Computed values

gaseous Zn(NH2)2 (name: diamidozinc) was studied in ωB97X-D3(BJ), where its Zn Hirshfeld charge equals 0.53 e and its stockholder (Hirshfeld) charge on each amido group equals -0.27 e.
Within ωB97X-D3(BJ), gaseous ZnCl(OCH2CF3)⁺ (doublet, cation of: chloro(2,2,2-trifluoroethoxo)zinc) is found to have a Zn Hirshfeld charge of 0.70 e, a Cl Hirshfeld charge of -0.17 e, a Hirshfeld charge on the 2,2,2-trifluoroethoxo ligand of 0.47 e, a Zn Hirshfeld spin population of 0.02, a Cl Hirshfeld spin population of 0.01 and a Hirshfeld spin population on the 2,2,2-trifluoroethoxo ligand of 0.98.
gaseous ZnEt(NEtMe)⁻ (doublet, anion of: ethyl(ethylmethylamido)zinc) was studied in ωB97X-D3(BJ) (remark: the ion is at best metastable), where its Zn Hirshfeld charge equals 0.03 e, its charge on the ethyl moiety from Hirshfeld population analysis equals -0.45 e, its stockholder (Hirshfeld) charge on the ethyl(methyl)amido ligand equals -0.57 e, its Zn Hirshfeld spin population equals 0.68, its Hirshfeld spin population summed over the atoms of the ethyl ligand equals 0.17 and its Hirshfeld spin population on the NEtMe ligand equals 0.15.
gaseous ZnEt(SMe) (name: ethyl(methanethiolato)zinc) was studied in ωB97X-D3(BJ), where its Zn Hirshfeld charge equals 0.46 e, its charge on the ethyl moiety from Hirshfeld population analysis equals -0.21 e and its Hirshfeld charge on the methanethiolato ligand equals -0.26 e.
Within ωB97X-D3(BJ), gaseous ZnH(SMe)⁻ (doublet, anion of: hydrido(methanethiolato)zinc) is found to have a Zn Hirshfeld charge of -0.16 e, a Hirshfeld partial charge on the terminal hydrogen bound to the central zinc of -0.26 e, a Hirshfeld charge on the methanethiolato ligand of -0.58 e, a Zn Hirshfeld spin population of 0.73, an unpaired spin population on the terminal H of the central Zn from Hirshfeld analysis of 0.09 and a Hirshfeld spin population on the methanethiolato ligand of 0.18.
gaseous ZnH(SiH3) (name: hydrido(silyl)zinc) was studied in ωB97X-D3(BJ), where its Zn Hirshfeld charge equals 0.34 e, its Hirshfeld partial charge on the terminal hydrogen bound to the central zinc equals -0.18 e and its q_Hirshfeld(SiH3) equals -0.16 e.
gaseous ZnHMe (name: hydrido(methyl)zinc) was studied in ωB97X-D3(BJ), where its Zn Hirshfeld charge equals 0.42 e, its Hirshfeld partial charge on the terminal hydrogen bound to the central zinc equals -0.18 e and its Hirshfeld (stockholder) charge of the coordinated methyl group equals -0.24 e.
Within ωB97X-D3(BJ), gaseous ZnMe(OEt) (name: ethoxo(methyl)zinc) is found to have a Zn Hirshfeld charge of 0.53 e, a Hirshfeld (stockholder) charge of the coordinated methyl group of -0.20 e and a Hirshfeld charge of the OEt ligand of -0.34 e.
gaseous Zn(OSiH3)⁻ (singlet, anion of: (siloxo)zinc) was studied in ωB97X-D3(BJ), where its Zn Hirshfeld charge equals -0.30 e and its Hirshfeld charge on the siloxo ligand equals -0.70 e.
gaseous ZnMe(OAc)⁻ (doublet, anion of: (acetato)(methyl)zinc) was studied in ωB97X-D3(BJ) (remark: the ion is at best metastable), where its Zn Hirshfeld charge equals 0.03 e, its Hirshfeld (stockholder) charge of the coordinated methyl group equals -0.41 e, its Hirshfeld charge on the acetato ligand equals -0.62 e, its Zn Hirshfeld spin population equals 0.76, its sum of Hirshfeld atomic spin populations over the methyl ligand equals 0.15 and its Hirshfeld spin population on the acetato ligand equals 0.09.
Within ωB97X-D3(BJ), gaseous ZnMeBr⁻ (doublet, anion of: bromo(methyl)zinc) is found to have a Zn Hirshfeld charge of -0.04 e, a Hirshfeld (stockholder) charge of the coordinated methyl group of -0.40 e, a Br Hirshfeld charge of -0.56 e, a Zn Hirshfeld spin population of 0.75, a sum of Hirshfeld atomic spin populations over the methyl ligand of 0.17 and a Br Hirshfeld spin population of 0.08.
Within ωB97X-D3(BJ), gaseous ZnMe(dmp) (name: (3-dimethylaminopropyl)(methyl)zinc) is found to have a Zn Hirshfeld charge of 0.41 e, a Hirshfeld (stockholder) charge of the coordinated methyl group of -0.28 e and a Hirshfeld charge on the 3-dimethylaminopropyl ligand of -0.12 e.